Formula & Method & Ga–N internuclear separation for the new bond in the first-listed product [Å] & Mayer bond order (MBO) of the newly formed Ga–N bond in the first product & net atomic charge of Ga in the first product by Hirshfeld partitioning [e] & Distance between the newly bonded Si and C atoms in the second product [Å] & Second-product Mayer bond order for the newly created Si–C bond & Hirshfeld charge on Si in the second product [e] \\
\hline
the gas-phase ligand exchange Ga(CH3)3 + Si(CH3)3(N(CH3)2) → Ga(N(CH3)2)(CH3)2 + Si(CH3)4 & ωB97X-D3(BJ) & 1.83 & 1.11 & 0.51 & 1.88 & 1.12 & 0.39 \\